formula, case, theory, remark, "monolayer thickness (from the uncoated surface's top atom to the molecules', not counting H) [Å]"
bare rutile TiO2(110), "ordered monolayer of the thiol C4H10S (R-SH → RS* + H*, R = butyl, H* on a surface anion), 1-molecule cell, 2.61 molecules/nm²", rev-vdW-DF2, this kind of calculation missed its lab check; sensitive to the slab's thickness, 3.8